Simulation summary

With GGA-PBEsol, we obtain for Ca2Pd3Ge (R-3m) (remark: not checked against measurements) a S_F, summed over both spins of 16.2 Å⁻², a Fermi velocity averaged over the Fermi surface of 6.95 ×10⁵ m/s and a g(E_F), electronic density of states per atom at the Fermi level of 0.293 states/(eV atom).